DFT results

Calculations on cubic Ta$_{3}$Ru (space group Pm$\bar{3}$n) with r2SCAN yield a density of 15.81 g/cm^3, a mean nearest-neighbor separation of 2.643 Å, a unit-cell parameter a of 5.134 Å and a shortest distance between ruthenium and a neighbouring atom of 2.870 Å.